Compound; Case; Functional; Remark; Log10 of the net rate per site in s⁻¹, ignoring competing reactions (150 °C); Log10 of the net rate per site in s⁻¹, ignoring competing reactions (250 °C); Log10 of the net rate per site in s⁻¹, ignoring competing reactions (350 °C)
amorphous SiO₂ surface with an OH density of 4.1 nm⁻²; "reaction O-H* + HfCp(OMe)3 → O-Hf(C5H5)(OMe)2* + MeOH (HfCp(OMe)3 = (cyclopentadienyl)trimethoxohafnium) at a full inhibitor layer of acetic acid (bound by AcOH + OH* → C2H3O2* + H2O; 3.4 per nm²), at a gas pressure of 10 Pa, in a 1.45 nm² simulation cell"; transition-state theory on ωB97M-V//r2SCAN+rVV10; "not checked against measurements; one patch of a glass that a learned potential made; the slab has a lower form; with estimated vibrations"; -1.3; -2.3; -2.9